First-principles data

| crystal | case | functional | remark | molecular areal density of lowest energy per molecule (candidates 2.6, 3.04 and 3.64) [molecules/nm²] |
|---|---|---|---|---|
| bare Cu(111) substrate | ordered monolayer of the thiol C10H5F17S (R-SH → RS* + ½ H2, R = 1H,1H,2H,2H-perfluorodecyl) | BEEF-vdW on rev-vdW-DF2 geometries | this kind of calculation missed its lab check; without the metal adatoms that real thiolates bind | 3.04 |